Relaxed structures from a DFT study of a Ga vacancy near the interface of Al2SiO5 on GaN(0001)

They can include metastable forms and reference structures, such as a clean host or a free molecule. Learned potentials proposed many of the starting structures, and made any amorphous part.

A periodic cell (Al30Ga74H4N75O76Si15, charge +4, net moment 1 μB), relaxed in r2SCAN:
274
Lattice="11.4785 0 0 -0.4415 11.47 0 0.5053 -0.5656 23.5528" pbc="T T T"
N 3.602 0.924 0.021
N 0.491 1.673 0.047
N 10.319 7.858 0.047
N 7.265 8.634 0.015
N 1.018 10.142 0.032
N 2.726 3.97 0.083
N 8.095 5.559 0.131
N 9.409 10.886 0.06
Ga 8.474 0.721 0.469
Ga 5.392 1.49 0.477
Ga 7.577 3.695 0.479
Ga 9.951 6.014 0.503
Ga 6.694 6.883 0.537
Ga 3.663 7.538 0.515
Ga 5.866 9.856 0.521
Ga 10.709 3.009 0.604
Ga 4.526 4.526 0.571
Ga 1.441 5.297 0.591
Ga 0.623 8.343 0.63
Ga 2.841 10.553 0.559
Ga 2.263 2.196 0.661
Ga 8.97 9.096 0.667
Ga -0.302 11.388 0.687
N 8.484 0.691 2.474
N 5.404 1.447 2.479
N 7.605 3.728 2.522
N 5.862 9.888 2.511
N 2.781 10.613 2.545
N 2.31 2.199 2.602
N 10.702 2.983 2.577
N 4.537 4.524 2.595
N 1.448 5.3 2.571
N 9.873 6.049 2.551
N 6.759 6.835 2.592
N 3.678 7.54 2.592
N 0.604 8.331 2.582
N 8.984 9.11 2.603
N -0.322 11.385 2.619
Ga 8.083 5.532 2.732
Ga 6.725 0.191 3.14
Ga 8.938 2.458 3.13
Ga 5.827 3.216 3.127
Ga 7.193 8.629 3.133
Ga 3.647 0.92 3.168
Ga 0.546 1.703 3.218
Ga 2.76 3.999 3.158
Ga 11.176 4.755 3.162
Ga 5.022 6.29 3.177
Ga 1.92 7.058 3.216
Ga 10.31 7.841 3.167
Ga 4.101 9.344 3.157
Ga 1.027 10.124 3.204
Ga 9.378 10.909 3.183
N 6.715 0.2 5.126
N 3.604 0.925 5.144
N 8.925 2.47 5.11
N 5.797 3.212 5.109
N 2.744 3.988 5.137
N 11.151 4.747 5.131
N 10.294 7.856 5.138
N 7.223 8.843 5.063
N 4.07 9.345 5.147
N 9.386 10.903 5.147
N 0.528 1.709 5.178
N 1.911 7.053 5.184
N 0.993 10.135 5.167
N 5.135 6.309 5.355
Ga 11.588 -0.076 5.822
Ga 8.489 0.644 5.789
Ga 5.337 1.402 5.78
Ga 2.289 2.196 5.816
Ga 10.688 2.968 5.796
Ga 4.462 4.403 5.831
Ga 1.475 5.267 5.801
Ga 0.617 8.381 5.823
Ga 8.972 9.123 5.784
Ga 5.788 9.897 5.785
Ga 2.744 10.624 5.825
Ga 7.489 3.397 5.864
Ga 10.159 6.147 5.853
Ga 3.637 7.614 5.868
N 6.355 6.274 6
N 6.436 6.462 7.267
N 8.466 0.68 7.736
N 5.337 1.465 7.722
N 10.659 2.969 7.731
N 7.556 3.693 7.713
N 4.422 4.467 7.744
N 1.387 5.272 7.735
N 9.788 6.049 7.68
N 8.909 9.101 7.723
N 5.767 9.881 7.731
N 11.546 -0.096 7.784
N 2.266 2.195 7.781
N 3.562 7.586 7.781
N 0.523 8.363 7.766
N 2.717 10.616 7.787
Ga 8.026 5.493 8.212
Ga 6.676 0.239 8.367
Ga 3.594 0.918 8.445
Ga 0.494 1.689 8.419
Ga 8.931 2.446 8.421
Ga 5.747 3.23 8.422
Ga 2.664 3.98 8.446
Ga 11.129 4.723 8.389
Ga 4.75 6.244 8.423
Ga 1.805 7.053 8.43
Ga 10.246 7.855 8.389
Ga 7.178 8.857 8.425
Ga 4.01 9.339 8.477
Ga 0.963 10.145 8.499
Ga 9.353 10.906 8.45
N 7.998 5.564 10.116
N 6.666 0.224 10.272
N 8.898 2.489 10.349
N 5.763 3.268 10.332
N 11.108 4.751 10.298
N 4.885 6.256 10.333
N 1.827 7.039 10.339
N 10.253 7.826 10.29
N 7.09 8.563 10.264
N 3.599 0.913 10.401
N 0.455 1.694 10.363
N 2.676 4.014 10.392
N 4.018 9.292 10.405
N 9.269 10.854 10.409
N 0.938 10.173 10.491
Ga 9.774 6.046 10.817
Ga 2.239 2.203 10.924
Ga 7.551 3.808 10.856
Ga 6.661 6.77 10.866
Ga 5.77 9.889 10.933
Ga 8.392 0.702 11.007
Ga 5.362 1.461 10.982
Ga 10.655 3.006 11.024
Ga 1.353 5.298 11.047
Ga 0.532 8.327 10.971
Ga 8.872 9.022 11.029
Ga 11.453 -0.059 11.087
Ga 4.438 4.507 11.09
Ga 3.565 7.516 11.135
Ga 2.764 10.592 11.167
H 8.906 8.634 12.494
O 9.737 5.72 12.624
O 6.824 6.428 12.635
O 6.115 10.346 12.597
O 7.546 3.852 12.698
O 0.932 8.205 12.744
O 5.451 1.815 12.821
O 2.204 2.082 12.765
O 11.072 0.37 12.918
O 8.342 1.082 12.853
O 11.059 3.156 12.886
O 4.126 4.142 12.93
O 1.064 5.443 12.917
O 3.515 6.988 12.872
O 3.337 10.4 12.897
Al 7.11 2.267 13.433
Al 8.185 5.443 13.498
Al 0.586 1.793 13.551
Al 3.842 2.227 13.628
Al 10.968 4.821 13.588
Al 2.126 6.582 13.836
Al 9.5 0.167 13.917
Si 6.477 10.071 14.115
O 8.165 10.061 14.068
Si 0.557 8.824 14.189
Al 6.325 7.039 14.267
O 1.319 10.223 14.426
Si 2.872 10.777 14.393
Si 4.278 4.74 14.471
O 10.496 8.808 14.496
O 3.452 0.874 14.639
O 8.097 6.983 14.613
O 5.921 8.648 14.604
O 9.111 4.46 14.693
O 5.583 5.565 14.812
Al 8.842 8.577 14.903
O 6.489 -0.263 15.146
O 7.191 2.486 15.092
O 2.96 5.493 15.13
O 1.225 7.579 15.084
O 0.786 1.779 15.218
O 4.099 3.231 15.15
O 11.288 5.323 15.354
O 9.747 0.759 15.479
O 3.562 10.273 15.848
Si 9.841 4.797 16.067
Al 0.181 6.81 16.431
O 8.614 9.144 16.48
Al 5.629 -0.364 16.646
Al 1.091 0.878 16.6
Si 6.725 2.466 16.584
O 5.359 1.544 16.835
Al 3.682 2.414 16.788
O 10.134 3.441 16.942
O 9.609 6.148 16.939
O 0.771 10.621 16.889
Al 9.521 1.317 17.041
Al 2.786 5.057 17.016
O 1.775 3.536 17.066
O 6.67 3.921 17.231
O 2.724 1.007 17.311
O 11.168 8.176 17.393
Al 2.668 10.661 17.398
O 7.816 1.623 17.536
O 1.489 6.217 17.46
O 4.056 3.915 17.748
O 3.908 6.638 17.714
O 6.701 6.821 17.729
Al 0.245 3.271 17.803
O 6.536 10.139 17.757
O 11.308 1.409 17.918
Si 8.139 9.69 17.869
Si 0.403 9.45 17.971
O 9.383 -0.29 18.234
Al 8.417 6.761 18.228
O 2.037 9.087 18.199
O 4.225 10.834 18.213
Si 5.327 6.933 18.536
Al 2.438 7.368 18.467
Al 5.607 4.118 18.587
O 8.406 8.457 18.907
Al 5.447 10.097 19.221
O 11.255 10.189 19.229
Al 10.764 0.139 19.268
O 11.341 4.098 19.315
O 8.824 5.342 19.291
O 4.966 8.325 19.329
Al 7.547 1.732 19.373
O 9.16 2.561 19.507
O 6.228 2.848 19.648
O 5.417 5.608 19.562
Si 9.73 4.12 19.717
O 7.101 0.088 19.943
O 2.098 6.995 20.072
O 10.696 0.905 20.913
O 5.381 10.044 21.098
O 1.781 -0.358 21.297
O 1.443 2.567 21.28
O 2.359 4.728 21.284
O 9.419 7.305 21.302
O 6.389 7.497 21.347
O 7.651 1.939 21.374
O 4.63 2.596 21.422
O 10.07 3.848 21.352
Al 0.475 4.227 21.43
O 0.262 8.664 21.442
O 2.968 9.059 21.372
O 8.08 9.909 21.353
Al 9.437 2.143 21.509
Si 6.25 2.931 21.485
O 6.725 4.472 21.536
Al 5.701 5.874 21.454
O 0.313 6.028 21.469
Si 2.454 6.352 21.49
O 4.086 6.676 21.524
Al 4.642 8.437 21.477
Si 6.777 10.838 21.466
Al 7.966 8.176 21.613
Al 0.853 0.997 21.734
Al 3.07 3.204 21.771
Si 10.912 7.329 21.826
Si 1.553 9.604 21.795
H 4.059 0.36 22.552
H 9.915 10.256 22.591
H 8.55 4.992 22.658
N 7.195 -0.333 23.261
N 9.482 1.93 23.426
N 6.317 2.692 23.442
N 2.346 6.52 23.379
N 11.729 4.16 23.471
N 5.496 5.718 23.548
N 4.653 8.733 23.497

A periodic cell (Al30Ga74H4N75O76Si15, net moment 1 μB), relaxed in r2SCAN:
274
Lattice="11.4785 0 0 -0.4415 11.47 0 0.5053 -0.5656 23.5528" pbc="T T T"
N 3.591 0.924 0.03
N 7.243 8.606 0.036
N 0.999 10.135 0.037
N 0.472 1.664 0.063
N 2.698 3.962 0.084
N 8.081 5.551 0.068
N 10.289 7.846 0.057
N 9.387 10.873 0.074
Ga 8.463 0.725 0.501
Ga 5.389 1.494 0.496
Ga 3.642 7.534 0.53
Ga 7.575 3.735 0.552
Ga 4.512 4.513 0.574
Ga 1.421 5.294 0.633
Ga 9.879 6.005 0.613
Ga 6.704 6.823 0.613
Ga 5.852 9.832 0.555
Ga 2.822 10.554 0.59
Ga 2.248 2.192 0.691
Ga 10.689 3.005 0.653
Ga 0.59 8.33 0.656
Ga 8.943 9.081 0.714
Ga -0.326 11.379 0.718
N 8.476 0.685 2.483
N 5.401 1.442 2.478
N 7.599 3.74 2.51
N 4.517 4.493 2.542
N 3.623 7.563 2.524
N 5.85 9.877 2.519
N 2.297 2.192 2.616
N 10.693 2.981 2.598
N 1.434 5.294 2.585
N 9.832 6.042 2.562
N 6.732 6.806 2.572
N 0.571 8.332 2.589
N 8.957 9.096 2.628
N 2.762 10.617 2.554
N -0.341 11.377 2.636
Ga 4.966 6.288 3.146
Ga 6.72 0.181 3.166
Ga 3.649 0.924 3.194
Ga 8.91 2.472 3.179
Ga 5.842 3.227 3.159
Ga 2.76 3.998 3.195
Ga 11.143 4.772 3.221
Ga 8.047 5.529 3.22
Ga 1.896 7.061 3.232
Ga 10.281 7.811 3.227
Ga 7.161 8.576 3.186
Ga 4.086 9.338 3.171
Ga 1.009 10.114 3.235
Ga 9.354 10.892 3.224
Ga 0.531 1.702 3.25
N 6.72 0.183 5.133
N 8.928 2.446 5.136
N 5.84 3.219 5.122
N 8.131 5.451 5.112
N 4.765 6.238 5.064
N 7.208 8.787 5.095
N 4.068 9.359 5.143
N 3.634 0.93 5.157
N 0.542 1.695 5.198
N 2.752 3.981 5.158
N 11.167 4.76 5.166
N 1.878 7.066 5.183
N 10.287 7.826 5.178
N 0.993 10.121 5.187
N 9.378 10.888 5.173
Ga 11.581 -0.087 5.83
Ga 8.488 0.681 5.792
Ga 5.394 1.456 5.779
Ga 2.313 2.205 5.811
Ga 10.686 2.982 5.781
Ga 7.601 3.759 5.758
Ga 4.531 4.481 5.784
Ga 1.446 5.271 5.795
Ga 9.801 6.036 5.77
Ga 3.647 7.596 5.815
Ga 0.562 8.342 5.83
Ga 8.961 9.085 5.806
Ga 5.804 9.875 5.804
Ga 2.753 10.625 5.822
N 8.499 0.68 7.746
N 5.38 1.464 7.73
N 10.7 2.976 7.738
N 7.602 3.72 7.721
N 4.504 4.505 7.732
N 1.445 5.275 7.747
N 9.846 6.039 7.721
N 11.572 -0.096 7.799
N 2.307 2.2 7.784
N 3.64 7.571 7.753
N 0.569 8.359 7.787
N 8.942 9.095 7.755
N 5.817 9.879 7.751
N 2.749 10.614 7.79
N 6.7 6.802 7.974
Ga 6.717 0.207 8.348
Ga 8.084 5.503 8.285
Ga 3.642 0.921 8.416
Ga 0.524 1.697 8.396
Ga 8.94 2.468 8.371
Ga 5.827 3.247 8.369
Ga 2.75 3.998 8.397
Ga 11.16 4.757 8.355
Ga 4.894 6.267 8.421
Ga 1.882 7.058 8.398
Ga 10.277 7.819 8.372
Ga 7.166 8.63 8.36
Ga 4.067 9.331 8.443
Ga 9.357 10.871 8.43
Ga 0.992 10.138 8.479
N 8.078 5.543 10.23
N 6.711 0.228 10.271
N 8.95 2.487 10.336
N 5.813 3.264 10.316
N 11.17 4.753 10.311
N 1.896 7.054 10.332
N 10.308 7.813 10.31
N 7.144 8.576 10.308
N 3.638 0.912 10.388
N 0.502 1.69 10.363
N 2.741 4.001 10.367
N 4.924 6.255 10.379
N 4.069 9.298 10.392
N 9.31 10.854 10.412
N 0.979 10.169 10.497
Ga 5.402 1.465 10.944
Ga 2.286 2.202 10.891
Ga 7.599 3.79 10.851
Ga 9.834 6.038 10.855
Ga 6.717 6.774 10.881
Ga 5.84 9.889 10.905
Ga 8.44 0.713 10.968
Ga 10.699 3.005 10.98
Ga 1.434 5.298 10.967
Ga 0.582 8.321 10.955
Ga 8.913 9.017 11.014
Ga 11.487 -0.064 11.057
Ga 4.497 4.5 11.059
Ga 3.634 7.526 11.132
Ga 2.814 10.592 11.127
H 8.999 8.641 12.492
O 6.01 10.36 12.611
O 7.569 3.834 12.7
O 9.792 5.677 12.703
O 6.839 6.411 12.671
O 8.347 1.089 12.837
O 5.452 1.818 12.803
O 2.232 2.09 12.754
O 0.96 8.179 12.764
O 11.086 0.373 12.91
O 11.099 3.158 12.888
O 4.155 4.161 12.924
O 1.187 5.454 12.87
O 3.569 7.082 12.91
O 3.307 10.428 12.892
Al 7.109 2.265 13.412
Al 0.613 1.779 13.521
Al 11.138 4.833 13.493
Al 8.188 5.434 13.504
Al 3.863 2.239 13.611
Al 2.15 6.657 13.804
Al 9.503 0.186 13.89
O 8.136 10.096 14.014
Si 6.449 10.085 14.1
Si 0.549 8.824 14.191
Al 6.347 7.048 14.277
O 1.329 10.211 14.444
Si 2.871 10.794 14.385
Si 4.277 4.764 14.457
O 10.489 8.891 14.475
O 3.459 0.892 14.649
O 8.123 7.039 14.616
O 5.935 8.655 14.621
O 5.562 5.6 14.845
O 8.752 4.481 14.876
Al 8.831 8.636 14.853
O 7.106 2.409 15.082
O 4.087 3.251 15.143
O 2.95 5.516 15.109
O 1.151 7.544 15.092
O 6.473 -0.274 15.163
O 0.785 1.73 15.194
O 11.193 5.247 15.269
O 9.725 0.756 15.47
O 3.551 10.276 15.848
Si 9.76 4.757 16.031
Al 0.093 6.756 16.444
O 8.623 9.237 16.424
Al 1.061 0.825 16.577
Si 6.669 2.445 16.578
Al 5.611 -0.367 16.654
O 5.302 1.527 16.843
Al 3.623 2.408 16.759
O 10.104 3.367 16.852
O 0.757 10.579 16.878
Al 9.49 1.378 17.014
O 1.775 3.517 16.97
Al 2.781 5.053 16.976
O 9.694 6.115 16.958
O 6.606 3.9 17.221
O 2.686 0.982 17.306
O 1.461 6.187 17.426
O 11.152 8.153 17.409
Al 2.654 10.641 17.397
O 7.77 1.608 17.523
Al 11.715 3.246 17.7
O 3.89 6.618 17.692
O 6.709 6.79 17.73
O 4.008 3.893 17.756
Si 8.143 9.708 17.837
O 6.529 10.137 17.758
O 11.309 1.395 17.883
Si 0.386 9.428 17.978
O 9.363 -0.274 18.236
Al 8.429 6.74 18.231
O 2.022 9.062 18.199
O 4.209 10.814 18.218
Si 5.32 6.906 18.522
Al 2.412 7.332 18.453
Al 5.564 4.086 18.598
O 8.439 8.45 18.828
O 11.314 4.111 19.153
Al 5.442 10.07 19.219
O 11.239 10.201 19.214
Al 10.746 0.157 19.257
O 8.821 5.309 19.271
O 4.964 8.311 19.276
Al 7.543 1.727 19.383
O 9.167 2.542 19.429
O 5.384 5.591 19.549
O 6.201 2.816 19.635
Si 9.759 4.088 19.657
O 7.092 0.079 19.962
O 2.069 6.96 20.054
O 10.682 0.902 20.908
O 5.354 10.024 21.082
O 1.746 -0.372 21.3
O 7.672 1.974 21.337
O 1.417 2.564 21.305
O 10.122 3.808 21.285
O 2.332 4.722 21.305
O 9.393 7.3 21.291
O 6.36 7.494 21.338
O 8.046 9.856 21.338
O 4.612 2.608 21.412
O 0.239 8.644 21.446
O 2.933 9.047 21.355
Al 9.439 2.139 21.547
Si 6.244 2.931 21.512
O 6.7 4.475 21.494
Al 5.674 5.873 21.502
O 0.282 6.018 21.465
Si 2.425 6.349 21.495
O 4.056 6.679 21.501
Al 4.611 8.436 21.523
Si 6.76 10.803 21.477
Al 0.463 4.229 21.573
Al 7.936 8.138 21.687
Al 0.832 0.989 21.761
Al 3.052 3.2 21.791
Si 1.523 9.591 21.813
Si 10.878 7.312 21.854
H 4.046 0.36 22.562
H 8.551 4.997 22.601
H 9.896 10.234 22.608
N 7.184 -0.342 23.251
N 9.471 1.932 23.436
N 6.32 2.689 23.412
N 2.318 6.52 23.368
N 11.696 4.167 23.513
N 5.48 5.714 23.525
N 4.633 8.738 23.488

A periodic cell (Al30Ga74H4N75O76Si15, charge +3), relaxed in r2SCAN:
274
Lattice="11.4785 0 0 -0.4415 11.47 0 0.5053 -0.5656 23.5528" pbc="T T T"
N 3.608 0.941 0.035
N 1.016 10.148 0.033
N 0.498 1.684 0.056
N 2.732 3.979 0.098
N 8.115 5.553 0.056
N 10.334 7.85 0.057
N 7.262 8.627 0.123
N 9.418 10.906 0.058
Ga 8.48 0.748 0.476
Ga 5.397 1.521 0.495
Ga 7.599 3.736 0.541
Ga 6.721 6.782 0.549
Ga 3.67 7.54 0.515
Ga 5.837 9.895 0.484
Ga 10.707 3.019 0.627
Ga 4.532 4.532 0.596
Ga 1.441 5.301 0.617
Ga 9.916 6.003 0.586
Ga 0.633 8.342 0.64
Ga 9.03 9.113 0.645
Ga 2.831 10.573 0.565
Ga 2.266 2.212 0.684
Ga -0.291 11.405 0.699
N 8.488 0.694 2.473
N 5.409 1.466 2.491
N 7.619 3.746 2.507
N 9.862 6.045 2.545
N 5.844 9.912 2.523
N 2.32 2.217 2.621
N 10.708 2.989 2.585
N 4.551 4.556 2.618
N 1.456 5.3 2.582
N 6.774 6.797 2.57
N 3.674 7.559 2.579
N 0.604 8.339 2.586
N 9.002 9.119 2.623
N 2.773 10.633 2.55
N -0.322 11.393 2.629
Ga 7.192 8.606 2.681
Ga 6.735 0.219 3.137
Ga 4.079 9.353 3.143
Ga 3.657 0.941 3.185
Ga 0.55 1.723 3.23
Ga 8.931 2.483 3.162
Ga 5.864 3.25 3.156
Ga 2.781 4.02 3.199
Ga 11.169 4.771 3.203
Ga 8.102 5.516 3.218
Ga 5.037 6.334 3.196
Ga 1.918 7.056 3.211
Ga 10.318 7.799 3.182
Ga 1.02 10.126 3.213
Ga 9.374 10.928 3.186
N 6.73 0.183 5.117
N 8.934 2.427 5.125
N 5.849 3.244 5.128
N 8.134 5.453 5.101
N 10.314 7.799 5.144
N 4.041 9.353 5.129
N 9.362 10.889 5.148
N 3.636 0.938 5.158
N 0.555 1.71 5.186
N 2.798 4.019 5.169
N 11.186 4.755 5.156
N 1.913 7.043 5.173
N 0.975 10.115 5.176
N 5.154 6.375 5.394
Ga 7.626 3.763 5.727
Ga 9.799 5.998 5.739
Ga 0.126 -0.049 5.828
Ga 8.489 0.695 5.804
Ga 5.376 1.502 5.785
Ga 2.32 2.231 5.816
Ga 10.685 2.984 5.773
Ga 4.547 4.475 5.848
Ga 1.446 5.253 5.805
Ga 0.61 8.323 5.825
Ga 2.697 10.66 5.828
Ga 3.594 7.623 5.859
Ga 9.277 9.165 5.867
Ga 5.576 10.094 5.875
N 6.21 7.007 6.034
N 6.368 6.869 7.331
N 8.471 0.667 7.743
N 5.356 1.447 7.726
N 10.668 2.963 7.729
N 7.56 3.701 7.701
N 1.413 5.26 7.749
N 9.814 6.035 7.696
N 8.9 9.067 7.706
N 5.777 9.878 7.727
N 11.532 -0.116 7.787
N 2.272 2.18 7.783
N 4.449 4.45 7.769
N 3.572 7.567 7.768
N 0.53 8.35 7.773
N 2.716 10.607 7.785
Ga 8.148 5.386 8.299
Ga 7.11 8.581 8.251
Ga 6.698 0.22 8.376
Ga 3.609 0.913 8.436
Ga 0.491 1.682 8.409
Ga 8.925 2.446 8.389
Ga 5.793 3.22 8.403
Ga 2.693 3.963 8.435
Ga 11.145 4.728 8.369
Ga 4.782 6.212 8.424
Ga 1.818 7.035 8.426
Ga 10.26 7.79 8.389
Ga 4 9.318 8.473
Ga 0.957 10.13 8.498
Ga 9.323 10.875 8.453
N 8.023 5.539 10.177
N 7.087 8.516 10.162
N 6.675 0.205 10.274
N 8.911 2.472 10.338
N 5.778 3.242 10.33
N 11.126 4.739 10.306
N 4.894 6.236 10.341
N 1.849 7.032 10.338
N 10.265 7.807 10.304
N 3.606 0.895 10.394
N 0.462 1.672 10.36
N 2.696 3.987 10.387
N 4.028 9.279 10.392
N 9.269 10.828 10.405
N 0.946 10.157 10.495
Ga 2.246 2.182 10.915
Ga 7.557 3.772 10.869
Ga 9.799 6.029 10.861
Ga 6.67 6.762 10.871
Ga 5.811 9.848 10.867
Ga 8.402 0.69 10.993
Ga 5.367 1.441 10.973
Ga 10.664 2.989 11.005
Ga 1.386 5.279 11.007
Ga 0.546 8.312 10.972
Ga 8.838 8.99 10.978
Ga 11.452 -0.081 11.077
Ga 4.458 4.48 11.079
Ga 3.589 7.504 11.135
Ga 2.781 10.579 11.158
H 8.784 8.594 12.445
O 6.819 6.409 12.644
O 6.092 10.252 12.562
O 7.541 3.824 12.705
O 9.754 5.665 12.68
O 8.323 1.061 12.842
O 5.436 1.791 12.816
O 2.203 2.065 12.762
O 0.96 8.169 12.752
O 11.06 0.357 12.909
O 11.07 3.142 12.888
O 4.132 4.133 12.927
O 1.136 5.435 12.888
O 3.547 7.02 12.888
O 3.331 10.4 12.896
Al 7.093 2.245 13.431
Al 0.586 1.766 13.544
Al 11.078 4.814 13.53
Al 8.166 5.421 13.522
Al 3.838 2.213 13.629
Al 2.141 6.613 13.823
Al 9.483 0.158 13.909
Si 6.447 10.048 14.091
O 8.136 10.063 14.053
Si 0.541 8.803 14.184
Al 6.321 7.035 14.269
O 10.471 8.841 14.426
O 1.319 10.191 14.426
Si 2.865 10.765 14.391
Si 4.277 4.734 14.464
O 3.434 0.863 14.646
O 8.095 7.006 14.606
O 5.908 8.636 14.631
O 8.85 4.452 14.831
O 5.579 5.56 14.818
Al 8.829 8.594 14.877
O 6.441 -0.277 15.106
O 7.132 2.421 15.092
O 2.96 5.499 15.119
O 1.156 7.534 15.086
O 0.774 1.744 15.212
O 4.085 3.226 15.15
O 11.217 5.249 15.297
O 9.722 0.757 15.468
O 3.551 10.257 15.847
Si 9.78 4.755 16.052
Al 0.109 6.757 16.45
O 8.65 9.165 16.46
Al 5.62 -0.375 16.63
Al 1.085 0.846 16.594
Si 6.695 2.451 16.588
O 5.331 1.528 16.846
Al 3.651 2.409 16.791
O 10.114 3.384 16.903
O 0.767 10.593 16.878
Al 9.514 1.365 17.018
O 1.785 3.513 17.015
Al 2.785 5.047 16.994
O 9.68 6.125 16.954
O 6.64 3.908 17.229
O 2.711 0.985 17.318
O 1.474 6.189 17.437
O 11.166 8.157 17.406
Al 2.668 10.642 17.401
O 7.801 1.622 17.535
O 3.907 6.643 17.712
O 6.716 6.812 17.732
O 6.546 10.138 17.734
Al 0.247 3.252 17.75
O 4.037 3.91 17.759
Si 8.156 9.702 17.848
O 11.317 1.4 17.903
Si 0.398 9.435 17.973
O 9.384 -0.28 18.228
Al 8.436 6.763 18.232
O 2.032 9.07 18.202
O 4.23 10.81 18.207
Si 5.334 6.927 18.532
Al 2.417 7.344 18.451
Al 5.593 4.106 18.598
O 8.426 8.465 18.881
O 11.333 4.109 19.222
Al 5.469 10.091 19.209
O 11.255 10.193 19.223
Al 10.765 0.147 19.257
O 8.837 5.343 19.29
O 5 8.321 19.336
Al 7.547 1.734 19.375
O 9.158 2.566 19.497
O 5.414 5.608 19.563
O 6.217 2.834 19.651
Si 9.758 4.117 19.69
O 7.124 0.074 19.935
O 2.099 6.98 20.062
O 10.696 0.908 20.908
O 5.377 10.053 21.094
O 1.768 -0.356 21.301
O 1.442 2.577 21.301
O 10.115 3.838 21.32
O 2.365 4.731 21.308
O 9.411 7.312 21.339
O 7.654 1.932 21.369
O 4.63 2.586 21.435
O 6.392 7.501 21.392
O 0.257 8.659 21.446
O 2.957 9.061 21.361
O 8.067 9.889 21.389
Al 9.44 2.152 21.514
Si 6.253 2.929 21.509
Al 0.481 4.232 21.52
O 6.718 4.472 21.518
Al 5.696 5.874 21.473
O 0.314 6.028 21.464
Si 2.455 6.356 21.491
O 4.085 6.688 21.516
Al 4.634 8.446 21.469
Si 6.777 10.843 21.467
Al 0.849 1.005 21.744
Al 7.961 8.167 21.679
Al 3.076 3.206 21.791
Si 10.915 7.321 21.844
Si 1.545 9.606 21.797
H 4.066 0.388 22.566
H 8.6 4.98 22.587
H 9.931 10.283 22.589
N 7.192 -0.317 23.262
N 9.488 1.944 23.423
N 6.334 2.711 23.445
N 2.352 6.525 23.38
N 11.726 4.175 23.496
N 5.494 5.717 23.535
N 4.638 8.747 23.492
